First-principles data

| crystal | symmetry | theory | result |
|---|---|---|---|
| C10H12ClN3O3S | Cc | r2SCAN+rVV10 | electron mass (along b) 6.4 m_e; electron mass (at 6° from [10−1]) 9.3 m_e; electron mass (at 18° from [101]) 24 m_e |
| K3NdHo2S6 | C2/m, No. 12 | r2SCAN+rVV10 | electron mass (along b) 0.50 m_e; electron mass (along a) 0.50 m_e; electron mass (normal to the ab plane) 0.72 m_e |
| Zr2CoRhBi2 | Pm | DFT (r2SCAN) | electron mass (at 3° from the normal to the bc plane) 1.1 m_e; electron mass (along b) 1.7 m_e; electron mass (at 3° from c) 2.7 m_e |
| C7H4O3S | P2_1/c, No. 14 | r2SCAN+rVV10 | electron mass (along b) 3.2 m_e; electron mass (at 8° from a) 4.5 m_e; electron mass (at 8° from the normal to the ab plane) 9.0 m_e |